(0 4 1) HfTe5 surface [Cmcm], top layer Te (out of 3 Te), then Te, Hf, Te, 3 Te, 2 Te (out of 3 Te) and Te
functional: r²SCAN+rVV10
displacement of surface tellurium atoms away from the middle of the slab: 0.08 angstrom

(10-11) Zr3C surface [R-3m], top layer half a plane of Zr, then Zr and C
functional: r²SCAN
displacement of surface zirconium atoms away from the middle of the slab: -0.49 angstrom

(1 1 0) B2 ScPt surface, top layer ScPt, then ScPt
functional: r²SCAN
displacement of surface platinum atoms away from the middle of the slab: -0.23 angstrom
displacement of surface scandium atoms away from the middle of the slab: 0.02 angstrom

(1 0 1) As2SeS2 surface [P2_1/c], top layer AsSeS, then As2S2
functional: r²SCAN+rVV10
displacement of surface selenium atoms away from the middle of the slab: -0.26 angstrom
displacement of surface arsenic atoms away from the middle of the slab: 0.31 angstrom
displacement of surface sulfur atoms away from the middle of the slab: 1.13 angstrom

(1 0 2) TlCu4Se3 surface [P4/mmm], top layer Cu, then Cu and Se
functional: r²SCAN
displacement of surface copper atoms away from the middle of the slab: -1.04 angstrom

(2 0 1) alpha-GeSe surface [Pnma], top layer Se, then Se and 2 Ge
functional: r²SCAN+rVV10
displacement of surface selenium atoms away from the middle of the slab: 0.04 angstrom

hilgenstockite (Ca4O(PO4)2), (1 0 0) face, top layer Ca, then CaO, 2 O and O
functional: r²SCAN
displacement of surface calcium atoms away from the middle of the slab: -0.18 angstrom

MgTiN2 [I41/amd], (001) surface, ending in N over MgTi
functional: r²SCAN
displacement of surface nitrogen atoms away from the middle of the slab: 0.03 angstrom

(1 0 0) LaSi surface [Cmcm], top layer LaSi, then LaSi
functional: r²SCAN
displacement of surface lanthanum atoms away from the middle of the slab: -0.11 angstrom
displacement of surface silicon atoms away from the middle of the slab: -0.11 angstrom

CaLa2Ag3 [P4/mmm], (103) surface, ending in CaLa2Ag3 over CaLa2Ag3
functional: r²SCAN
displacement of surface lanthanum atoms away from the middle of the slab: 0.09 angstrom
displacement of surface calcium atoms away from the middle of the slab: -0.03 angstrom

(1 1 1) antiperovskite Fe4N surface, top layer half a plane of N, then 4 Fe
functional: r²SCAN
displacement of surface nitrogen atoms away from the middle of the slab: -0.01 angstrom

(0 0 1) CaCuP2O7 surface [P2_1/c], top layer half a plane of O, then P, O, O, half a plane of O and Cu
functional: r²SCAN
displacement of surface oxygen atoms away from the middle of the slab: 0.04 angstrom